Calculations on monoclinic Rb5Li6B11O22 in C2 with r²SCAN+D4 yield a computed minimum vertical gap between the valence and conduction bands of 5.18 eV.